With HSE06, we obtain for intermetallic Pd2Al in C2/m a density of states within about 0.2 eV of the Fermi level of 0.264 states/eV per atom. With MS-B86bl, we obtain for In4RhCu in I422 a density of states within about 0.2 eV of the Fermi level of 0.409 states/eV per atom. With LDA, we obtain for BaZnGa2Al in I-4m2 a density of states within about 0.2 eV of the Fermi level of 0.320 states/eV per atom. With PBEsol, we obtain for Hf2Si (dihafnium silicide) in I4/mcm (+1.2% biaxial strain parallel to (001)) a density of states within about 0.2 eV of the Fermi level of 0.388 states/eV per atom, an energy relative to the unstrained cell of 5.021 meV/atom and a mean in-plane stress, positive in tension of 3.654 GPa. Calculations on barium tantalum oxide (Ba2TaO4) in I4/mmm (at a pressure of 4 GPa) with OFR2 yield a density of states within about 0.2 eV of the Fermi level of 0.297 states/eV per atom. With WC, we obtain for intermetallic Ir2GaAl in P4/mmm a density of states within about 0.2 eV of the Fermi level of 0.419 states/eV per atom and a mean Fermi velocity of 3.275 10⁵ m/s. With HSE06, we obtain for intermetallic NbRuRhCu in Pmmm a density of states within about 0.2 eV of the Fermi level of 0.657 states/eV per atom, a mean Fermi velocity of 3.790 10⁵ m/s, a shear modulus (Hill average) of 96.80 GPa, a Young's modulus (Hill average) of 256.7 GPa, a Poisson's ratio (Hill average) of 0.326 and a longitudinal speed of sound in a polycrystal of 5.901 km/s. Calculations on strontium platinum silicide (SrPtSi2) in R-3m with PBEsol yield a density of states within about 0.2 eV of the Fermi level of 0.312 states/eV per atom, a mean Fermi velocity of 6.683 10⁵ m/s, a shear modulus (Hill average) of 30.84 GPa, a Young's modulus (Hill average) of 82.82 GPa, an elastic constant C11 of 183.2 GPa and an elastic constant C12 of 110.1 GPa. With WC, we obtain for Zr2N2Te in P63/mmc (at 15 GPa) a density of states within about 0.2 eV of the Fermi level of 0.089 states/eV per atom. With r2SCAN+D3(BJ), we obtain for NbBSe in R-3m a density of states within about 0.2 eV of the Fermi level of 0.206 states/eV per atom. With HSE06, we obtain for intermetallic TiAgAl2 in P4/mmm a density of states within about 0.2 eV of the Fermi level of 0.346 states/eV per atom and a mean Fermi velocity of 6.262 10⁵ m/s. Calculations on vanadium zinc copper carbide (V4ZnCuC2) in P-6m2 with PBEsol (remark: doubtful: the average over energy may be far from the value at the Fermi level itself, and can even change the other way) yield a density of states within about 0.2 eV of the Fermi level of 0.712 states/eV per atom. Calculations on Ti2HfCN2 in Imm2 (in the Ti2NbCN2 lattice) with r2SCAN yield a density of states within about 0.2 eV of the Fermi level of 0.342 states/eV per atom, a Drude plasma energy (mean over directions) of 6.346 eV and a resistivity times mean free path, ρλ (mean over directions) of 8.604 10⁻¹⁶ Ω m². With r2SCAN, we obtain for Mg2YSi2 in I4/mmm a density of states within about 0.2 eV of the Fermi level of 0.401 states/eV per atom, a Drude plasma energy (mean over directions) of 4.989 eV, a Drude plasma energy (in the basal plane) of 4.315 eV, a Drude plasma energy (along c) of 6.117 eV, a resistivity times mean free path, ρλ (mean over directions) of 14.62 10⁻¹⁶ Ω m² and a resistivity times mean free path, ρλ (in the basal plane) of 18.85 10⁻¹⁶ Ω m². Calculations on niobium zinc aluminum nitride (Nb4ZnAlN2) in P-6m2 with HSE06 yield a density of states within about 0.2 eV of the Fermi level of 0.328 states/eV per atom. With AM05, we obtain for intermetallic Mo3Ir2Cu3 in Amm2 a density of states within about 0.2 eV of the Fermi level of 1.010 states/eV per atom.